compound; space group; functional; net magnetization [μB/atom]
W2Cr; Cmcm; r2SCAN; 0.00